m-zirconium(IV) oxide, C incorporated on the O sublattice, charge +3, spin 1/2, on the O site with 3 Zr at a mean 2.09 Å, about C1 symmetry, nucleus: Zr with 7 O at 2.09 to 2.23 Å, 2.92 Å from the atom with the most spin by HSE06 (remark: the isotropic part lacks core polarization) → b(⁹¹Zr) (axial hf coupling, A∥ = a + 2b) -1.76 MHz
ordered Hf₀.₅Zr₀.₅O₂ (space group No. 7), oxygen divacancy (v_O–v_O), polar orthorhombic phase, Hf and Zr in alternate (001) planes, charge +1, spin 1/2, on the O site with 1 Hf and 2 Zr at a mean 2.11 Å and the O site with 2 Hf and 2 Zr at a mean 2.19 Å, about C1 symmetry, nucleus: Zr with 5 O at 2.03 to 2.29 Å, 3.93 Å from the atom with the most spin by HSE06 (remark: the isotropic part lacks core polarization) → b(⁹¹Zr) (axial hf coupling, A∥ = a + 2b) -9.70 MHz